Computed values

Crystal; Symmetry; Case; Functional; Remark; Ballistic conductance per width [G₀/nm]; Ballistic conductance per cross-sectional area [×10¹⁵ S/m²]; Ratio to the bulk's ballistic conductance per area; Ratio to the bulk's conductivity (at the same constant relaxation time); Share of the ballistic conductance in the better-conducting spin channel [%]
dimolybdenum nitride; I4₁/amd, no. 141; freestanding 0.21 nm (100) film, 1-atomic-layer slab, [001] transport direction, 300 K; r²SCAN; "not checked against measurements; magnetic here, unlike the bulk, perhaps spuriously"; 3.02; 1.10; 1.29; 1.15; 50